DFT results

cubic RuTa3 [Fm-3m, #225], Fe incorporated on the Ru sublattice (Fe_Ru), 1 in 8 / PET-OMat-S (machine-learned potential) / substitution energy E_sub: 0.97 eV
monoclinic Al8Pd4Sr [C2/m, #12], Au incorporated on the Pd sublattice (Au_Pd), 1 in 8 / optB88-vdW (remark: doubtful: it includes the strain energy of another functional's geometry) / substitution energy E_sub: 0.74 eV